Relaxed structures from a DFT study of Ti on Hf's site next to interstitial H in HfO2 (Pca21)

They can include metastable forms, forms that only their symmetry keeps from distorting, and reference structures, such as a clean host or a free molecule. Many lattices were held, and may come from another functional. Learned potentials proposed many of the starting structures, and made any amorphous part.

A supercell with the defect (1 H, 31 Hf, 64 O and 1 Ti atoms, charge -2, net moment 1 μB), relaxed in r2SCAN:
97
Lattice="10.4922 0 0 0 5.0301 10.1176 5.2461 -10.0602 0" pbc="T T T"
Hf 5.401 -8.93 0.002
Hf 8.019 -6.23 0.016
Hf 13.252 -6.185 0
Hf 5.396 -3.851 0.011
Ti 10.679 -3.837 0.06
Hf 8.214 -1.23 0.078
H 10.119 -1.328 0.512
O 6.621 -5.234 1.269
O 11.865 -5.241 1.262
O 3.993 -4.814 1.251
O 9.233 -4.8 1.259
O 6.643 -0.234 1.26
O 1.437 -0.139 1.263
O 4.032 0.197 1.266
O 9.166 0.416 1.334
O 5.954 -7.88 1.811
O 11.174 -7.899 1.807
O 8.573 -7.181 1.839
O 3.306 -2.148 1.824
O 13.761 -7.112 1.87
O 5.906 -2.901 1.873
O 11.182 -2.917 1.858
O 8.504 -2.129 1.926
Hf 10.3 -1.149 2.44
Hf 5.06 -6.2 2.51
Hf 10.316 -6.165 2.493
Hf 7.684 -3.886 2.537
Hf 12.921 -3.858 2.509
Hf 5.084 -1.163 2.531
Hf 2.471 1.176 2.538
Hf 7.658 1.195 2.538
O 6.473 -5.232 3.791
O 11.705 -5.208 3.779
O 3.864 -4.803 3.779
O 9.088 -4.845 3.796
O 1.23 -0.206 3.766
O 6.465 -0.185 3.814
O 3.855 0.198 3.802
O 9.085 0.197 3.81
O 7.186 -7.905 4.332
O 12.403 -7.874 4.35
O 15.052 -7.193 4.31
O 9.808 -2.161 4.344
O 9.813 -7.194 4.36
O 7.18 -2.867 4.374
O 12.442 -2.876 4.369
O 4.563 -2.148 4.366
Hf 13.29 -6.174 5.003
Hf 10.665 1.148 5.024
Hf 8.058 -6.222 5.064
Hf 5.432 -3.852 5.054
Hf 10.666 -3.835 5.059
Hf 2.807 -1.172 5.066
Hf 8.064 -1.16 5.082
Hf 5.453 1.181 5.11
O 6.669 -5.211 6.305
O 11.91 -5.224 6.303
O 9.29 -4.846 6.32
O 14.527 -4.827 6.318
O 11.913 -0.2 6.319
O 4.049 0.188 6.335
O 9.331 0.195 6.345
O 6.71 -0.163 6.363
O 8.556 2.873 6.721
O 0.749 2.189 6.771
O 5.947 -2.858 6.882
O 11.206 -2.88 6.89
O 3.329 -2.164 6.895
O 8.591 -2.201 6.859
O 5.971 2.165 6.936
O 3.339 2.855 6.879
Hf 15.548 -6.259 7.542
Hf 10.336 -6.198 7.591
Hf 7.695 -3.868 7.581
Hf 12.95 -3.876 7.594
Hf 5.095 -1.157 7.609
Hf 10.321 -1.177 7.634
Hf 2.417 1.173 7.608
Hf 7.81 1.269 7.715
O 6.445 -5.263 8.833
O 11.721 -5.22 8.827
O 9.073 -4.854 8.848
O 9.001 0.007 8.827
O 14.37 -4.895 8.86
O 6.429 -0.169 8.882
O 11.692 -0.169 8.858
O 3.822 0.193 8.854
O 9.563 2.49 8.982
O 7.146 -2.887 9.39
O 12.428 -2.874 9.408
O 4.539 -2.174 9.428
O 9.788 -2.23 9.427
O 1.872 2.194 9.381
O 4.525 2.87 9.414
O 7.131 2.183 9.504
Hf 10.683 -3.906 10.114
Hf 2.769 3.848 10.107

A supercell with the defect (1 H, 31 Hf, 64 O and 1 Ti atoms, charge -2, net moment 1 μB), relaxed in HSE06:
97
Lattice="10.4922 0 0 0 5.0301 10.1176 5.2461 -10.0602 0" pbc="T T T"
Hf 5.397 -8.93 0.01
Hf 10.681 -8.93 0.004
Hf 8.015 -6.235 0.022
Hf 13.251 -6.188 0.009
Hf 5.396 -3.844 0.02
Ti 10.694 -3.829 0.075
Hf 8.218 -1.235 0.088
H 10.128 -1.315 0.509
O 6.632 -5.225 1.272
O 11.878 -5.227 1.268
O 4.005 -4.822 1.257
O 9.246 -4.813 1.259
O 6.653 -0.224 1.262
O 1.444 -0.13 1.266
O 4.042 0.189 1.269
O 9.172 0.411 1.346
O 5.962 -7.868 1.795
O 11.186 -7.886 1.795
O 8.582 -7.192 1.829
O 3.317 -2.158 1.811
O 13.77 -7.12 1.858
O 5.918 -2.889 1.861
O 11.198 -2.903 1.852
O 8.518 -2.143 1.914
Hf 10.3 -1.151 2.444
Hf 5.059 -6.204 2.517
Hf 10.316 -6.168 2.501
Hf 7.685 -3.887 2.545
Hf 12.924 -3.853 2.521
Hf 5.085 -1.165 2.537
Hf 2.47 1.18 2.546
Hf 7.661 1.197 2.542
O 6.461 -5.221 3.793
O 11.694 -5.198 3.785
O 9.076 -4.856 3.798
O 3.852 -4.816 3.787
O 1.217 -0.194 3.769
O 6.453 -0.174 3.814
O 3.841 0.186 3.803
O 9.074 0.187 3.815
O 7.176 -7.893 4.319
O 12.395 -7.863 4.34
O 9.804 -7.205 4.348
O 15.043 -7.206 4.299
O 9.801 -2.173 4.33
O 7.172 -2.859 4.362
O 12.436 -2.867 4.363
O 4.555 -2.16 4.353
Hf 13.291 -6.18 5.015
Hf 10.664 1.149 5.031
Hf 8.058 -6.227 5.07
Hf 5.432 -3.85 5.063
Hf 10.667 -3.829 5.067
Hf 2.81 -1.176 5.074
Hf 8.066 -1.166 5.088
Hf 5.455 1.186 5.115
O 6.683 -5.201 6.308
O 11.924 -5.215 6.308
O 9.303 -4.858 6.322
O 14.542 -4.842 6.326
O 11.93 -0.188 6.32
O 4.066 0.174 6.336
O 9.347 0.178 6.342
O 6.725 -0.151 6.364
O 8.567 2.858 6.721
O 8.601 -2.215 6.843
O 0.753 2.196 6.767
O 11.215 -2.868 6.878
O 5.957 -2.846 6.869
O 3.337 -2.176 6.883
O 5.976 2.177 6.922
O 3.345 2.842 6.865
Hf 15.547 -6.269 7.559
Hf 10.334 -6.201 7.598
Hf 7.694 -3.865 7.587
Hf 12.948 -3.872 7.601
Hf 5.092 -1.163 7.618
Hf 10.319 -1.18 7.642
Hf 2.416 1.175 7.615
Hf 7.801 1.266 7.719
O 6.434 -5.251 8.836
O 11.697 -5.199 8.824
O 8.974 -0.013 8.814
O 9.057 -4.865 8.851
O 14.355 -4.905 8.867
O 6.409 -0.157 8.886
O 11.677 -0.159 8.861
O 3.806 0.183 8.858
O 9.563 2.486 8.994
O 7.135 -2.875 9.377
O 12.418 -2.861 9.397
O 4.528 -2.186 9.416
O 9.779 -2.24 9.416
O 1.867 2.208 9.368
O 4.515 2.86 9.402
O 7.123 2.195 9.487
Hf 2.769 3.846 10.113

A supercell with the defect (1 H, 31 Hf, 64 O and 1 Ti atoms, charge -2, net moment 1 μB), relaxed in PBEsol:
97
Lattice="10.4922 0 0 0 5.0301 10.1176 5.2461 -10.0602 0" pbc="T T T"
Hf 5.401 -8.946 0.004
Hf 8.02 -6.231 0.011
Hf 13.257 -6.188 -0.001
Hf 5.4 -3.854 0.008
Ti 10.685 -3.85 0.052
Hf 8.213 -1.225 0.073
H 10.138 -1.29 0.488
O 6.621 -5.235 1.272
O 11.861 -5.245 1.266
O 3.993 -4.813 1.254
O 9.235 -4.793 1.262
O 6.639 -0.234 1.267
O 1.44 -0.14 1.272
O 4.029 0.199 1.272
O 9.16 0.421 1.344
O 5.953 -7.884 1.813
O 11.171 -7.898 1.804
O 8.572 -7.177 1.835
O 11.181 -2.91 1.833
O 3.308 -2.147 1.822
O 13.759 -7.109 1.871
O 5.91 -2.9 1.867
O 8.514 -2.128 1.912
Hf 10.299 -1.142 2.436
Hf 5.058 -6.2 2.508
Hf 10.313 -6.16 2.489
Hf 7.684 -3.884 2.532
Hf 12.915 -3.858 2.502
Hf 5.082 -1.162 2.53
Hf 2.471 1.18 2.539
Hf 7.649 1.197 2.54
O 6.475 -5.233 3.794
O 11.704 -5.208 3.784
O 3.865 -4.799 3.781
O 9.088 -4.841 3.8
O 1.231 -0.207 3.773
O 6.464 -0.186 3.821
O 3.855 0.2 3.809
O 9.085 0.199 3.815
O 15.051 -7.19 4.313
O 9.805 -2.161 4.335
O 1.938 2.155 4.334
O 12.401 -7.874 4.354
O 9.81 -7.192 4.355
O 7.178 -2.866 4.368
O 12.437 -2.876 4.36
O 4.561 -2.147 4.364
Hf 13.292 -6.171 5.001
Hf 10.666 1.147 5.023
Hf 8.059 -6.22 5.062
Hf 5.433 -3.854 5.05
Hf 10.665 -3.834 5.056
Hf 2.807 -1.172 5.064
Hf 8.064 -1.161 5.08
Hf 5.45 1.181 5.11
O 6.666 -5.214 6.31
O 11.907 -5.227 6.308
O 9.287 -4.844 6.325
O 14.524 -4.828 6.32
O 11.909 -0.205 6.326
O 4.046 0.187 6.341
O 6.709 -0.164 6.37
O 9.328 0.196 6.35
O 8.555 2.875 6.728
O 0.747 2.183 6.774
O 5.949 -2.861 6.878
O 11.206 -2.881 6.886
O 3.329 -2.165 6.892
O 8.592 -2.198 6.858
O 5.968 2.161 6.936
O 3.339 2.856 6.877
Hf 15.547 -6.262 7.543
Hf 10.335 -6.198 7.59
Hf 7.694 -3.87 7.581
Hf 12.947 -3.877 7.591
Hf 5.093 -1.161 7.609
Hf 10.322 -1.176 7.633
Hf 2.418 1.171 7.606
Hf 7.805 1.263 7.709
O 6.451 -5.27 8.837
O 11.724 -5.224 8.835
O 9.014 0.02 8.837
O 9.075 -4.855 8.854
O 14.37 -4.889 8.859
O 6.437 -0.176 8.886
O 11.695 -0.169 8.868
O 3.828 0.191 8.858
O 9.576 2.496 9.001
O 7.144 -2.892 9.39
O 12.424 -2.875 9.404
O 4.538 -2.179 9.427
O 9.784 -2.23 9.422
O 1.873 2.182 9.382
O 4.524 2.868 9.411
O 7.133 2.181 9.496
Hf 10.682 -3.908 10.113
Hf 2.769 3.843 10.107

A supercell with the defect (1 H, 31 Hf, 64 O and 1 Ti atoms, charge -2, net moment 1 μB), relaxed in RPBE:
97
Lattice="10.4922 0 0 0 5.0301 10.1176 5.2461 -10.0602 0" pbc="T T T"
Hf 8.027 -6.227 0.002
Ti 10.665 -3.86 0.032
Hf 8.215 -1.221 0.065
H 10.128 -1.31 0.498
O 11.846 -5.251 1.245
O 3.978 -4.8 1.241
O 6.609 -5.248 1.26
O 9.222 -4.777 1.251
O 6.627 -0.248 1.257
O 1.432 -0.149 1.262
O 4.018 0.212 1.26
O 9.15 0.434 1.318
O 5.939 -7.899 1.835
O 11.153 -7.914 1.822
O 3.29 -2.128 1.847
O 8.555 -7.156 1.855
O 13.741 -7.092 1.894
O 5.889 -2.919 1.891
O 11.159 -2.925 1.867
O 8.491 -2.104 1.938
Hf 10.302 -1.143 2.43
Hf 5.059 -6.196 2.5
Hf 10.314 -6.158 2.481
Hf 7.684 -3.882 2.524
Hf 12.912 -3.857 2.492
Hf 5.082 -1.16 2.522
Hf 2.474 1.178 2.53
Hf 7.649 1.196 2.533
O 6.491 -5.248 3.784
O 11.718 -5.222 3.769
O 3.88 -4.781 3.767
O 9.103 -4.825 3.79
O 1.249 -0.223 3.763
O 6.479 -0.2 3.811
O 3.874 0.217 3.799
O 9.098 0.214 3.8
O 15.067 -7.172 4.33
O 9.826 -7.174 4.376
O 7.195 -2.882 4.39
O 12.454 -2.895 4.385
O 4.577 -2.127 4.389
O 9.821 -2.139 4.366
O 1.955 2.137 4.353
O 7.167 2.17 4.369
Hf 13.292 -6.167 4.987
Hf 5.433 -3.854 5.041
Hf 10.664 -3.838 5.047
Hf 10.667 1.146 5.014
Hf 8.058 -6.217 5.054
Hf 2.805 -1.169 5.055
Hf 8.063 -1.155 5.071
Hf 5.448 1.178 5.102
O 6.649 -5.228 6.301
O 11.889 -5.242 6.296
O 9.271 -4.829 6.315
O 14.507 -4.809 6.305
O 11.889 -0.22 6.314
O 4.024 0.205 6.331
O 9.306 0.215 6.344
O 6.689 -0.181 6.359
O 8.536 2.893 6.733
O 0.738 2.171 6.784
O 5.931 -2.88 6.901
O 11.189 -2.902 6.909
O 8.573 -2.179 6.881
O 3.312 -2.146 6.916
O 3.325 2.874 6.901
O 5.955 2.14 6.961
Hf 15.545 -6.253 7.528
Hf 10.338 -6.197 7.583
Hf 7.694 -3.873 7.574
Hf 12.949 -3.88 7.583
Hf 5.095 -1.156 7.597
Hf 10.323 -1.176 7.62
Hf 2.417 1.167 7.598
Hf 7.811 1.264 7.705
O 6.463 -5.289 8.828
O 11.751 -5.251 8.83
O 14.388 -4.878 8.845
O 9.093 -4.843 8.844
O 11.716 -0.193 8.85
O 9.045 0.041 8.841
O 3.847 0.206 8.847
O 6.461 -0.191 8.872
O 9.574 2.503 8.992
O 7.164 -2.908 9.409
O 12.444 -2.897 9.426
O 4.558 -2.157 9.448
O 9.802 -2.214 9.441
O 1.882 2.157 9.41
O 4.539 2.885 9.435
O 7.147 2.163 9.524
Hf 5.405 -3.91 10.113
Hf 10.686 -3.914 10.102
Hf 13.258 -1.156 10.106
Hf 5.401 1.17 10.116
Hf 2.768 3.841 10.099
